First-principles data

| Compound | Symmetry | Case | Method | Remark | Result | experimental value |
|---|---|---|---|---|---|---|
| CsLuS2 | R-3m | (11-20) surface, 8.1 Å film | GGA-PBE | - | electron affinity χ 1.74 eV | - |
| GaAlO₃ | R3̄, rhombohedral | (112̄0) surface, 4.9 Å film | DFT-LDA | - | electron affinity χ 5.06 eV | - |
| Al3GaAs4 | P3m1 | - | MS2 | - | computed electronic band gap 1.56 eV | Ga0.25Al0.75As (alloy, F-43m): band gap 2.0 eV (300 K, indirect, Schottky barrier photoresponse) |
| TiWNi₂ | P4/mmm, tetragonal | (1 1 0) surface, 3.7 Å film | GGA-PBE | doubtful: it includes the strain energy of another functional's geometry | surface energy 2.38 J/m2 | - |
| Mg3H2Cl4 | I4/mmm | (100) surface, 14.6 Å film | GGA-PBE | - | computed electronic band gap 4.03 eV | - |
| alpha-cristobalite SiO2 | P41212 | (001) surface, 12.4 Å film | r²SCAN | doubtful: it includes the strain energy of another functional's geometry | surface energy 2.09 J/m2 | SiO2 (amorphous): mean surface energy 0.259 J/m² (296 K, surface in air, HF solution calorimetry) |
| SnPtS₂Se₂ | Pm, monoclinic | two-dimensional structure, 1 layer | PBE+D3(BJ) | doubtful | ionization energy 5.85 eV | - |
| LiGaTe₂ | R3m, rhombohedral | (112̄0) surface, 19.8 Å film | r²SCAN | - | electron affinity χ 4.75 eV | - |
| SnPt₃S₂Se₆ | - | two-dimensional structure | GGA-PBEsol | - | computed electronic band gap 0.98 eV | - |
| TaNbN | P31m | - | GGA-PBE | - | unit cell dimension a 5.313 Å; unit-cell edge length c 4.975 Å | - |
| In₄AlP₂As₃ | R3m, rhombohedral | point defect Cd_In (site 2 of 4), 25% Cd | GGA-PBEsol | - | computed electronic gap between occupied and empty levels 0.000 eV | - |
| ordered Mg₀.₅Zn₀.₅O | P3m1, trigonal | (112̄0) surface, 9.8 Å film | r²SCAN | - | surface energy 1.36 J/m2 | - |